Computed values

HSE06 predicts that Cd2AsP (P21/c, No. 14) has a net magnetic moment of 0.0 μB per atom.
r2SCAN predicts that RaPbF6 (R-3, No. 148) has a volume of 16 Å³ per atom.